{"compound": "O6Sb2U", "space_group": "C2/m, monoclinic", "system": "2D form, thickness of 2 layers", "method": "rVV10", "ionization energy [eV]": 6.21}